r2SCAN predicts that Au2InSn3 (P-6m2) has a DOS within ~0.4 eV of E_F of 0.432 states/eV per atom.
r2SCAN gives a neutral Ta vacancy (V_Ta) in TaPtTe5 (P21/m) (simulation box of 28 atoms) a DOS within ~0.4 eV of E_F of 0.335 states/eV per atom.
AM05 gives a Ta dopant on a Co site (Ta_Co) in Co3Si (P63/mmc) (substituted fraction x = 1/18) a DOS within ~0.4 eV of E_F of 1.265 states/eV per atom.
optB88-vdW gives a Zr dopant on a Hf site (Zr_Hf) (site 1 of 3) in Hf5C4N (C2/m) (substituted fraction x = 1/15) a DOS within ~0.4 eV of E_F of 0.159 states/eV per atom.
HSE06 predicts that a neutral O vacancy (V_O) in Ag2CrO2 (P-3m1) (simulation box of 35 atoms) has a DOS within ~0.4 eV of E_F of 0.091 states/eV per atom, a spin polarisation of the electronic states near the Fermi level of 40.44 %, a cell spin magnetic moment of 21.23 Bohr magnetons and a highest spin moment of any atom of 2.602 Bohr magnetons.
r²SCAN+SOC gives a neutral C interstitial (C_i) in Zr4NbCN4 (Cm) (simulation box of 30 atoms) (remark: doubtful: the cells may differ in a second way, such as a distortion that only some of them made, so their differences needn't come from the stated change) a DOS within ~0.4 eV of E_F of 0.288 states/eV per atom.
BEEF-vdW predicts that Nb4B2SnS (P-6m2) (remark: doubtful: the average over energy may be far from the value at the Fermi level itself, and can even change the other way) has a DOS within ~0.4 eV of E_F of 0.411 states/eV per atom.
HSE06 predicts that a Ni dopant on an Au site (Ni_Au) (next to 11 Au, 1 Pt and 1 Sr) in SrPtAu11 (P-1) (substituted fraction x = 1/22) has a DOS within ~0.4 eV of E_F of 0.278 states/eV per atom.
MS1 predicts that Sc2CoNiGa10 (P4/mmm) has a DOS within ~0.4 eV of E_F of 0.325 states/eV per atom.
r²SCAN+SOC gives La2Cu2P3 (P-1) a DOS within ~0.4 eV of E_F of 0.118 states/eV per atom.
r2SCAN predicts that a Co dopant on a Rh site (Co_Rh) (site 2 of 2) in Ru3Rh (P-6m2) (Co doping level: 16.7%) has a DOS within ~0.4 eV of E_F of 0.933 states/eV per atom, a spin polarisation of the electronic states near the Fermi level of 0.32 % and a highest spin moment of any atom of 1.783 Bohr magnetons.
WC predicts that Zn substituting for Mo in WC-type MoN (P-6m2) (12.5% Zn) has a DOS within ~0.4 eV of E_F of 0.442 states/eV per atom.
r2SCAN predicts that neutral antisite Y on the Ni sublattice (Y_Ni) (site 1 of 3) in Y2Ni4AuAs3 (P-4m2) (simulation box of 30 atoms) has a DOS within ~0.4 eV of E_F of 0.461 states/eV per atom.
PBEsol predicts that a neutral Cu vacancy (V_Cu) in Pd5Au2Cu (I4/mmm) (simulation box of 32 atoms) has a DOS within ~0.4 eV of E_F of 1.150 states/eV per atom.
optB88-vdW gives Cu substituting for Fe in SrFe2P4 (I4/mmm) (1 in 8) (remark: doubtful: the average over energy may be far from the value at the Fermi level itself, and can even change the other way) a DOS within ~0.4 eV of E_F of 0.569 states/eV per atom.
LDA predicts that neutral antisite In on the Al sublattice (In_Al) (next to 11 Al and 1 In) in InAl8 (I4/mmm) (simulation box of 27 atoms) (remark: doubtful) has a DOS within ~0.4 eV of E_F of 0.433 states/eV per atom.
r²SCAN+SOC predicts that Ti3NSe (Cmcm) has a DOS within ~0.4 eV of E_F of 0.595 states/eV per atom.
HISS gives a neutral Zn interstitial (Zn_i) in Sr3Zn8Ga3 (P-1) (simulation box of 28 atoms) a DOS within ~0.4 eV of E_F of 0.310 states/eV per atom.
BEEF-vdW predicts that MnFeCo20Ni2 (Amm2) has a DOS within ~0.4 eV of E_F of 1.110 states/eV per atom, a spin polarisation of the electronic states near the Fermi level of -39.08 % and a highest spin moment of any atom of 2.255 Bohr magnetons.
r2SCAN gives an Ag dopant on a Ta site (Ag_Ta) in rocksalt tantalum(IV) carbide (substituted fraction x = 1/27) a DOS within ~0.4 eV of E_F of 0.272 states/eV per atom.
r2SCAN predicts that Co3CuN (Pm-3m) has a DOS within ~0.4 eV of E_F of 0.537 states/eV per atom, a spin polarisation of the electronic states near the Fermi level of -68.76 % and a highest spin moment of any atom of 1.647 Bohr magnetons.
PBEsol predicts that a neutral Os vacancy (6-fold site) in Sc4Os7Ge6 (Im-3m) (34-atom cell) has a DOS within ~0.4 eV of E_F of 0.677 states/eV per atom.
SG4 gives Sn substituting for Mo in A15 Mo3Ge (Pm-3n) (1 in 24) a DOS within ~0.4 eV of E_F of 0.548 states/eV per atom.
HSEsol gives a neutral U vacancy in UVC2 (Pnma) (32-atom cell) (remark: doubtful: the average over energy may be far from the value at the Fermi level itself, and can even change the other way) a DOS within ~0.4 eV of E_F of 0.494 states/eV per atom.